DFT results

According to r2SCAN, for its lowest face, PbGd8O13 [R-3m] has a surface energy γ of 0.08 J m-2 and an ionization potential of the surface of 5.01 eV.

According to r2SCAN, for its lowest face, Ta8N13 [Pmm2] has a surface energy γ of 1.30 J m-2 and a work function of 3.80 eV.

According to r2SCAN+U+rVV10, for its lowest face, Co2TaSbO6 [P-3] has a surface energy γ of 0.15 J m-2 and an ionization potential of the surface of 4.98 eV.

At the r2SCAN, for its lowest face level, LiTi2O4 spinel shows a surface energy γ of 1.12 J m-2 and a work function of 2.58 eV.

According to r2SCAN, for its lowest face, Ba8Hf6O19 [P4/mmm] has a surface energy γ of 0.36 J m-2.

At the r2SCAN+rVV10, for its lowest face level, KSc24Te27 [P-62m] shows a surface energy γ of 0.20 J m-2 and a work function of 2.57 eV.